First-principles data

According to r²SCAN, the rubidium potassium bismuth fluoride Rb2KBiF6 (space group Fm-3m) has a crystallographic density D_x of 4.14 g/cm^3 and an E_coh per atom of 3.79 eV/atom.

At the r²SCAN level, the potassium calcium arsenide KCaAs (space group P-6m2) shows a crystallographic density D_x of 2.34 g/cm^3 and an E_coh per atom of 2.71 eV/atom.

At the r²SCAN level, the cerium zirconium nitride CeZr4N5 (space group R-3m) shows a crystallographic density D_x of 7.51 g/cm^3, an E_coh per atom of 6.98 eV/atom and a DOS at the Fermi level of 0.45 per eV per atom.

At the r²SCAN level, Eu2HIF2 (space group P3m1) shows a crystallographic density D_x of 6.71 g/cm^3, a formation energy ΔE_cp relative to the most competing phases of 49 meV/atom and an E_coh per atom of 4.28 eV/atom.